An O atom (bonded to 1 Ga and 2 Zn; 3.33 Å from the defect) at interstitial H (charge +1; as a hydroxyl; nearest metals Ga at 2.4 Å, Zn at 2.5 Å, Zn at 2.7 Å, Zn at 2.7 Å and Zn at 3.2 Å) in low-density non-crystalline InGaZnO₄ (mass density 4.75 g/cm³) was studied in LAK on r²SCAN geometries (remark: such values missed their lab check; a learned potential made the glass), where its quadrupole coupling C_Q of ¹⁷O equals 5.04 MHz.